First-principles data

rev-vdW-DF2 predicts that C14 zirconium dialuminide (P6₃/mmc, hexagonal) (remark: not checked against measurements) has a ΔfG at T = 200 °C within the harmonic approximation of -0.506 eV/atom, a ΔfG at T = 300 °C within the harmonic approximation of -0.499 eV/atom and a ΔfG at T = 400 °C within the harmonic approximation of -0.492 eV/atom. scalar-relativistic r²SCAN gives an isolated pair of neutral Si and Re atoms (lowest electronic state found, positive if the Re end is positive) a dipole moment with the atoms 2 Å apart of 2.08 D. rev-vdW-DF2 with HSE06 band edges gives In substituting for Al (InAl) in cubic AlSb (aluminum antimonide) (F-43m, cubic) (μi = μi(pure element) for every species) (remark: not checked against measurements) a formation energy with the Fermi level at midgap of 0.35 eV and a defect charge state q (EF at midgap) of 0.00 e. HISS predicts that O-vacancy defect in an a-In-Zn-O film composition of In:Zn = 1:2 (atomic) (site-averaged) (remark: a learned potential made the glass; not checked against measurements; leaves out sites that trap nothing, so probably too deep for the whole film; some of its traps are shallow in r2SCAN, and may ionise in a larger cell) has a (+2/0) thermodynamic transition level below the conduction band edge of 0.06 eV, an EC − ε(+2/0) after any downhill hop in each charge state of -0.21 eV and an ε(+2/0) below the CBM, with both charge states at the same site of 0.21 eV.